ωB97M-V/C-PCM//B3LYP-D4 run on the aqueous cleavage of the Si-N bond of Si(NH2)3-NHSiH3 (a cluster model of silicon nitride) by F⁻ with NH4⁺, 3 further explicit waters, etchant at 1 mol/L, its parts already together, associative path (remark: this method missed its lab check; probably overstates the barrier, as another protonated group would leave first; ωB97M-V's Si-N barriers are far below those from measured etch rates) finished: free energy of activation ΔG_act (25 °C, max. rise from reactants or any prior minimum, even off-path) = 66.2 kJ/mol, log10 of the reaction rate per bond in 1/s from the Eyring equation at 25 °C with the preassociated etchant complex at 1 M = 1.2
transition-state theory on rev-vdW-DF2//r²SCAN+rVV10 run on a-Si3N4 with an areal density of 4.3 per nm² for NH2 and 4.3 per nm² for NH, reaction N-[C2H6ClSi]* + MoO2Cl2 → N-MoOCl2(O[C2H6ClSi])* at a full inhibitor layer of dichlorodimethylsilane (bound by SiMe2Cl2 + H* → SiC2H6Cl* + HCl; 2.6 per nm²), 1.16 nm² cell, gas at 10 Pa (remark: not checked against measurements; an unconfirmed saddle; its edge-sharing tetrahedra may be unusually reactive; one patch of a glass that a learned potential made; the slab has a lower form; with estimated vibrations) finished: log10(net TOF / s⁻¹) at 250 °C, without competing reactions = -17.4, log10(net TOF / s⁻¹) at 400 °C, without competing reactions = -13.9, log10(net TOF / s⁻¹) at 550 °C, without competing reactions = -12.2
DD-r²SCAN run on wurtzite AlN [P63mc], interstitial N next to interstitial N, in its lowest form at each charge (remark: not checked against measurements) finished: Ω_rel at q = 0 = 17.7 Å3, dE_f/dε for biaxial strain in the (001) plane, tension positive, q = 0 = -348 meV/%, dE_f/dε for uniaxial stress ∥ [100] (ε > 0 in tension, q = 0, min. over orientations) = -175 meV/%, maximum ∂E_form/∂ε over orientations, uniaxial tension along [100] with lateral relaxation, charge state 0 = -21 meV/%
r²SCAN+rVV10//rev-vdW-DF2 run on the reaction CH2CH* → CH2C* + H* on Al/Rh-terminated RhAl(110) (remark: not checked against measurements) finished: reaction energy with each species adsorbed separately = 0.15 eV
B3LYP-D4/C-PCM with no outer waters run on dication [Zn(H2O)6]²⁺ in water, octahedral, singlet finished: highest ν_harm = 3827 cm⁻¹
HSE06 on r²SCAN+rVV10 geometries run on ZrO2:Ni (Pca2₁, 3.12% cation-site substitution, 1.56% of O sites vacant for charge balance), stress-free, one quasi-random Zr31NiO63 cell, uniform polarization reversal with oxygen crossing the cation planes, through Pbcm (remark: not checked against measurements) finished: barrier height for polarization switching = 160.9 meV per formula unit
r2SCAN meta-GGA run on monoclinic HfO2 [P21/c], C on O's site next to W on Hf's site, charge 0, at a 3-fold site of O, C1 symmetry, atom: the defect's C, with 1 W, 2 Hf and 4 O as neighbours finished: on-site force constant along the stiffest axis (all other atoms fixed) = 52.3 eV/Å², self-force constant along the middle principal axis with the rest of the lattice frozen = 15.2 eV/Å², smallest eigenvalue of the on-site force-constant matrix with all other atoms held fixed = 5.76 eV/Å²
RPBE + dilute-defect thermodynamics run on Al3Y [No. 194], 0.2 at.% excess Al (remark: the same calculation in r2SCAN missed its lab check on diffusion in compounds) finished: apparent activation energy for diffusion parallel to c by the Al vacancy mechanism at 300 °C, formation and migration energies combined = 2.57 eV, total effective activation energy Q_c for diffusion parallel to the c axis by the Al antisite/vacancy defect pair at 300 °C, sum of formation and migration terms = 3.18 eV, total effective activation energy Q_c for diffusion parallel to the c axis by the Y antisite/vacancy defect pair at 300 °C, sum of formation and migration terms = 6.22 eV, c-axis effective activation energy for diffusion mediated by Al interstitials at 300 °C, E_f + E_m = 2.97 eV
r²SCAN+rVV10 run on Si(100)-(2×1) with Cl-Si-Si-Cl surface dimers (one Cl per dimer atom), reaction Cl* + SiMe3(NMe2) → NMe2* + SiMe3Cl (SiMe3(NMe2) = (dimethylamino)trimethylsilane), 1.18 nm² cell (remark: not checked against measurements) finished: reaction energy from the separated reactants to the adsorbed products = -0.58 eV, reaction energy from the separated reactants to the separated products = -0.30 eV, desorption energy E_des of the gas-phase product = 0.28 eV
LAK on r²SCAN geometries run on low-density amorphous InGaZnO4 (5.53 g/cm³), In atom (neighbours O at 2.08, 2.09, 2.10, 2.11 and 2.23 Å; nearest metal Zn at 3.12 Å; 4.37 Å from the defect) at an O vacancy holding one H (charge 0; as H on metal; the missing O was bonded to 3 In and 1 Ga; nearest metals Ga at 1.9 Å, In at 2.6 Å, In at 2.6 Å, In at 3.2 Å and Ga at 3.2 Å) (remark: a learned potential made the glass; this form is never the stable one in HSE06) finished: s contribution to the local spin moment in the PAW sphere = 0.001 electrons, p-projected spin density integrated over the atomic PAW sphere = 0.001 electrons, d contribution to the atomic spin moment inside the PAW sphere = 0.001 electrons
harmonic transition-state theory on optB88-vdW//rev-vdW-DF2 run on the reaction CCCHCO* → CHCC* + CO* on Co(0001) (remark: the same calculation in rev-vdW-DF2 missed its lab check on barriers) finished: lg(k_fwd/s⁻¹) at 200 °C = 8.2, lg(k_fwd/s⁻¹) at 300 °C = 9.2, lg(k_fwd/s⁻¹) at 400 °C = 9.9, log10 of the reverse reaction rate per site in s⁻¹ at unit coverages and 300 °C = 4.7
binary-encounter-Bethe (BEB) theory on Hartree-Fock orbitals with an ωB97M-V threshold run on gaseous SiH(NH2)3, name: triaminosilane (remark: not checked against measurements) finished: electron-impact ionization rate constant (Maxwellian EEDF, T_e = 2 eV) = 2.7e-16 m³/s, electron-impact ionization rate constant (Maxwellian EEDF, T_e = 3 eV) = 2.2e-15 m³/s, electron-impact ionization rate constant (Maxwellian EEDF, T_e = 5 eV) = 1.4e-14 m³/s, electron-impact ionization rate constant (Maxwellian EEDF, T_e = 10 eV) = 7.3e-14 m³/s
LAK on r²SCAN geometries run on amorphous In-Ga-Zn oxide (In:Ga:Zn = 2:2:1), O atom (bonded to 2 In, 1 Ga and 1 Zn; 3.22 Å from the defect) at interstitial H (charge -1; as a hydroxyl; nearest metals Ga at 2.4 Å, In at 2.4 Å, Zn at 2.5 Å, Zn at 2.7 Å and In at 3.1 Å) (remark: such values missed their lab check; a learned potential made the glass; metals trap two of the electrons, and in HSE06 such forms are almost never as stable as charge +1; includes a lasting rearrangement of the glass) finished: ¹⁷O quadrupolar coupling constant C_Q = 2.52 MHz
DFT-LDA run on Hf0.5Zr0.5O2:Ba (Pca2₁, 6.25% cation-site substitution, 3.12% of O sites vacant for charge balance), (001) film at +2% biaxial strain, one quasi-random Hf15Zr15Ba2O62 cell, single domain, axis 1 the long one and 3 along the polarization as counted from fluorite (remark: not checked against measurements) finished: elastic tensor component C11 = 286 GPa, elastic tensor component C22 = 312 GPa, elastic tensor component C33 = 306 GPa, elastic tensor component C23 = 94 GPa, elastic tensor component C13 = 87 GPa, elastic tensor component C12 = 88 GPa
r²SCAN-D4//ωB97X-D3(BJ) run on Sc⁺ + NH2⁻ ion-pair channel in electron collisions with gas-phase Sc(NH2) (remark: not checked against measurements; an electronic state is unsure) finished: thermochemical threshold at 0 K = 9.40 eV
transition-state theory on r²SCAN+rVV10 run on clean (0001) surface of ruthenium, reaction [C5H6O2]H* + Ru(dmpd)2 → [C5H6O2]Ru(dmpd)* + Hdmpd (Ru(dmpd)2 = bis(2,4-dimethylpentadienyl)ruthenium) at a full inhibitor layer of acetylacetone (enol) (bound by Hacac → C5H7O2* + ½ H2; 2.5 per nm²), less one molecule per cell,, 1.57 nm² cell, gas at 10 Pa (remark: not checked against measurements; from a constrained structure, not a true saddle; with estimated vibrations) finished: log10 of the pre-exponential factor for the reaction from the adsorbed state in s⁻¹ at 250 °C = 12.3, log10 of the first-order rate constant for reaction of the adsorbed species, in s⁻¹, at 250 °C = -1.2